r²SCAN+D4 predicts that Bi2TeO6 [Cmce] has a wavenumber of the lowest optical phonon at the Γ point of -116 cm⁻¹ and a maximum phonon frequency ω_max at Γ (with NAC) of 823 cm⁻¹.

r²SCAN+rVV10 gives MgTiRhGa [No. 216] a wavenumber of the lowest optical phonon at the Γ point of 171 cm⁻¹ and a maximum phonon frequency ω_max at Γ (with NAC) of 346 cm⁻¹.